Calculated properties

| formula | system | method | remark | electric quadrupole coupling constant C_Q of the O-17 nucleus [MHz] |
|---|---|---|---|---|
| InGaZnO4 (amorphous, low density, 4.75 g/cm³) | O atom (bonded to 1 In, 1 Ga and 1 Zn; 3.52 Å from the defect) at an O vacancy holding two H (charge 0; as two H on metals; the missing O was bonded to 2 In, 1 Ga and 1 Zn; nearest metals Zn at 2.0 Å, Ga at 2.4 Å, In at 2.5 Å, In at 2.5 Å and Ga at 3.3 Å) | HSE06 on r2SCAN geometries | such values missed their lab check; a learned potential made the glass | 4.64 |